DFT results

formula, system, method, remark, result
"amorphous Si2N2O terminated with 1.7 NH2, 3.4 OH and 3.4 NH groups per nm²", "etch step (*N)(*O)2SiF + HF(g) → (*O)2SiF2 + *NH (HF breaking the Si-N back bond), at the Si that starts bonded to F at 1.59, O at 1.62, O at 1.62 and N at 1.70 Å, whose 1.70 Å bond breaks, 1.18 nm² cell", HSE06-D3(BJ)//r2SCAN+rVV10, "its edge-sharing tetrahedra may be unusually reactive; one patch of a glass that a learned potential made; one site of one small amorphous model; the surface is metastable, as it has a lower form", "computed thin-slab energy gap with the products still on the surface, taking surface states into account 5.28 eV"
"amorphous Si3N4 with F and NH surface densities of 4.3 and 4.3 nm⁻², respectively", "etch step (*N)2SiF2 + H(g) → (*N)SiHF2 + *N• (H• breaking the Si-N back bond, from the Si side; once the site has reacted with 1 HF), at a site with one Si that starts bonded to F at 1.58, F at 1.58, N at 1.72 and N at 1.74 Å, whose 1.74 Å bond breaks, 1.16 nm² cell", HSE06-D3(BJ)//r2SCAN+rVV10, "its edge-sharing tetrahedra may be unusually reactive; one patch of a glass that a learned potential made; one site of one small amorphous model; the surface is metastable, as it has a lower form", "computed E_g (thin slab with surface states, after the step, any gaseous product desorbed) 1.73 eV; highest occupied energy level of the slab relative to vacuum after the reaction step and removal of any gaseous product -6.96 eV; lowest unoccupied eigenvalue of the reacted slab, referenced to the vacuum level, with no gas-phase products present -5.22 eV"